1. Ga2Pt2La in P4/nmm, no. 129: r2SCAN average Bader volume per La atom 21.1 Å3, average Bader volume per Pt atom 24.2 Å3, average Bader volume per Ga atom 14.0 Å3
2. Na2MnS2O8 in C2/c, no. 15: r2SCAN+U elastic constant C44 27.4 GPa, elastic constant C55 24.2 GPa, elastic constant C66 36.5 GPa, elastic constant C15 12.6 GPa, elastic constant C25 3.6 GPa, elastic constant C35 10.5 GPa